First-principles data

At the r2SCAN level, Ca₂SiB₇ [Pnma, no. 62] shows a magnetization M of 0.00 μB per atom.
According to r2SCAN+U, K₂VCl₆ [I4/mmm, no. 139] has a theoretical band gap of 0.93 eV.